LDA + Kubo-Greenwood on PBEsol geometries predicts that randomly placed Sn atoms on W sites in W (Im-3m) (6.0 per 100 lattice sites, atoms at rest, averaged over directions) (remark: spin-orbit coupling, which is left out, would probably raise it) has a ρ_res of 67.0 micro-ohm cm and a residual resistivity per unit defect concentration of 11 μΩ cm per % of sites.